monoclinic Al$_{2}$Cs$_{2}$Sb$_{2}$S (C2/m) was studied in TM, where its conduction-band effective mass equals 0.27 m_0.
tetragonal Al$_{3}$LiAs$_{2}$Se$_{2}$ (P-4m2) was studied in GGA-PBEsol, where its conduction-band effective mass equals 0.36 m_0.
cubic KRbCsSb (F-43m) was studied in GGA-PBEsol, where its conduction-band effective mass equals 0.13 m_0.
trigonal CoP$_{2}$O$_{6}$ (P-31m) was studied in HSE (remark: not the ground state; doubtful), where its conduction-band effective mass equals 4.71 m_0.
monoclinic CdBeSe$_{2}$ (Cm) was studied in GGA-PBEsol, where its conduction-band effective mass equals 0.15 m_0.
VNbO5 (P4/nmm) was studied in BEEF-vdW (remark: doubtful), where its conduction-band effective mass equals 1.63 m_0.
Cs2Rb2Au2HCl (P2/m) was studied in LMBJ, where its conduction-band effective mass equals 0.75 m_0.
BaLa2S4 (Fd-3m) was studied in r²SCAN, where its conduction-band effective mass equals 0.67 m_0.
Within HSE, hexagonal ZnCsSb (P-6m2) is found to have a conduction-band effective mass of 0.09 m_0.
Within r2SCAN+D3(BJ), orthorhombic ZrCaO$_{3}$ (Cmcm) is found to have a conduction-band effective mass of 0.80 m_0.
cubic CaSrSi (F-43m) was studied in GGA-PBEsol, where its conduction-band effective mass equals 0.46 m_0.
half-Heusler IrTiAs was studied in SCAN, where its conduction-band effective mass equals 0.20 m_0.